Computed values

formula  case  functional  remark  log10 of the reactive sticking coefficient at 300 °C, neglecting site blocking by the layer
Ir(CH2CHCH2)(CO)3_ads → Ir(CH2CHCH2)(CO)2_ads + CO_ads on the Ir(211) slab (areal density of preadsorbed CO = 7.7 nm⁻²)  1.82 nm² cell  harmonic transition-state theory on r²SCAN+rVV10//rev-vdW-DF2  the same calculation in rev-vdW-DF2 missed its lab check on clean surfaces' barriers; may be too fast, as any rise to the separated fragments isn't counted  0.0
surface reaction HCOOH_ads → COOH_ads + H_ads on Ru(0001) with 2.9 × 10¹⁴ cm⁻² of preadsorbed PF3  1.02 nm² cell  harmonic transition-state theory on optB88-vdW//rev-vdW-DF2  the same calculation in rev-vdW-DF2 missed its lab check on clean surfaces' barriers; any barrier to entering the layer is left out  0.0
formation of CH3CHI* and H* from CH3CH2I* on the Mo(110) slab with Cp preadsorbed at a surface density of 2.3 nm⁻²  1.75 nm² cell  harmonic transition-state theory on optB88-vdW//rev-vdW-DF2  the same calculation in rev-vdW-DF2 missed its lab check on clean surfaces' barriers; any barrier to entering the layer is left out; only an estimate, as no saddle converged; may be too fast, as any rise to the separated fragments isn't counted; a reactant or product has no intact minimum; further bonds break past the saddle  0.0
the reaction Rh(acac)(cod)* → Rh(cyclo[CH2CH2CHCHCH2CHCHCH])(acac)* + H* on Rh(111) precovered with 5.7 CO per nm²  1.57 nm² cell, acac: acetylacetonate, cod: 1,5-cyclooctadiene  harmonic transition-state theory on r²SCAN+rVV10//rev-vdW-DF2  the same calculation in rev-vdW-DF2 missed its lab check on clean surfaces' barriers; any barrier to entering the layer is left out; the slab's lower magnetic state isn't used; may be too fast, as any rise to the separated fragments isn't counted  0.0